First-principles data

BaAsO3 (space group P1, No. 1) / r2SCAN meta-GGA / nearest neighbours (As–O): 1.67 Å / nearest neighbours (Ba–O): 2.63 Å
strontium selenite (space group P21/m, No. 11) / r2SCAN meta-GGA / nearest neighbours (Se–O): 1.70 Å / nearest neighbours (Sr–O): 2.62 Å
Ca2PuO6 (space group Pnnm, No. 58) / r2SCAN meta-GGA / nearest neighbours (Pu–O): 1.93 Å / nearest neighbours (Ca–O): 2.30 Å
MnCuZn2 (space group P4/mmm) / r2SCAN meta-GGA / nearest neighbours (Cu–Zn): 2.53 Å / nearest neighbours (Mn–Zn): 2.70 Å
PuZrF6 (space group Fm-3m, No. 225) / r2SCAN meta-GGA / nearest neighbours (Zr–F): 2.04 Å / nearest neighbours (Pu–F): 2.41 Å
Cu3Co3Te2O16 (space group P1, No. 1) / r2SCAN+U / nearest neighbours (Co–O): 1.84 Å / nearest neighbours (Cu–O): 1.84 Å / nearest neighbours (Te–O): 1.90 Å
Tl3Sr2CeSe6 (space group C2/m) / r2SCAN+rVV10 / nearest neighbours (Ce–Se): 2.85 Å / nearest neighbours (Sr–Se): 3.08 Å / nearest neighbours (Tl–Se): 3.17 Å
TiMnCo2Ir2Al2 (space group P-4m2) / r2SCAN meta-GGA / nearest neighbours (Co–Al): 2.56 Å / nearest neighbours (Mn–Co): 2.56 Å / nearest neighbours (Ir–Al): 2.57 Å / nearest neighbours (Mn–Ir): 2.57 Å / nearest neighbours (Ti–Ir): 2.57 Å
BaAgCoF6 (space group P1, No. 1) / r2SCAN+U / nearest neighbours (Co–F): 1.86 Å / nearest neighbours (Ag–F): 2.49 Å / nearest neighbours (Ba–F): 2.68 Å
Cs2NaMn(CN)6 (space group P21/c) / r2SCAN meta-GGA / nearest neighbours (C–N): 1.16 Å / nearest neighbours (Mn–C): 1.96 Å / nearest neighbours (Na–N): 2.45 Å / nearest neighbours (Cs–N): 3.27 Å
K3U2NpO9 (space group P-3m1, No. 164) / r2SCAN+U / nearest neighbours (Np–O): 2.14 Å / nearest neighbours (U–O): 2.15 Å / nearest neighbours (K–O): 3.04 Å
BaCo2Ge2 (space group I4/mmm) / r2SCAN meta-GGA / nearest neighbours (Co–Ge): 2.34 Å / nearest neighbours (Ba–Ge): 3.45 Å
LiSrPdP2 (space group I-4m2, No. 119) / r2SCAN meta-GGA / nearest neighbours (P–P): 2.25 Å / nearest neighbours (Li–P): 2.51 Å / nearest neighbours (Pd–P): 2.51 Å / nearest neighbours (Sr–P): 3.16 Å
Sc6Fe5Al7 (space group P63/mcm, No. 193) / r2SCAN meta-GGA / nearest neighbours (Fe–Fe): 2.41 Å / nearest neighbours (Fe–Al): 2.53 Å / nearest neighbours (Sc–Al): 2.99 Å
Ba3Au4Ga4 (space group Immm, No. 71) / r2SCAN meta-GGA / nearest neighbours (Au–Ga): 2.61 Å / nearest neighbours (Ba–Au): 3.44 Å / nearest neighbours (Ba–Ga): 3.52 Å
Ba3Pd7Ga2 (space group R-3m, No. 166) / r2SCAN meta-GGA / nearest neighbours (Pd–Ga): 2.52 Å / nearest neighbours (Pd–Pd): 2.84 Å / nearest neighbours (Ba–Ga): 3.33 Å / nearest neighbours (Ba–Pd): 3.35 Å
Sc3Cu2 (space group P4/mbm, No. 127) / r2SCAN meta-GGA / nearest neighbours (Cu–Cu): 2.65 Å / nearest neighbours (Sc–Cu): 2.77 Å
NaCrF4 (space group P21/c) / r2SCAN+U / nearest neighbours (Cr–F): 1.87 Å / nearest neighbours (Na–F): 2.21 Å
Cs2NiPu3O12 (space group R-3m, No. 166) / r2SCAN meta-GGA / nearest neighbours (Pu–O): 1.86 Å / nearest neighbours (Ni–O): 2.00 Å / nearest neighbours (Cs–O): 3.22 Å
PuZn3P3 (space group Cmcm, No. 63) / r2SCAN meta-GGA / nearest neighbours (Zn–P): 2.30 Å / nearest neighbours (Pu–P): 2.86 Å
V2PtSi2 (space group P4/mbm, No. 127) / r2SCAN meta-GGA / nearest neighbours (Si–Si): 2.30 Å / nearest neighbours (Pt–Si): 2.38 Å / nearest neighbours (V–Si): 2.57 Å
Li4SbS4 (space group Cmcm, No. 63) / r2SCAN meta-GGA / nearest neighbours (Li–S): 2.36 Å / nearest neighbours (Sb–S): 2.42 Å
KAgY2Br8 (space group P2/m, No. 10) / r2SCAN+rVV10 / nearest neighbours (Y–Br): 2.74 Å / nearest neighbours (Ag–Br): 2.80 Å / nearest neighbours (K–Br): 3.09 Å
FrEuBr3 (space group Cmcm, No. 63) / r2SCAN+rVV10 / nearest neighbours (Eu–Br): 2.99 Å / nearest neighbours (Fr–Br): 3.71 Å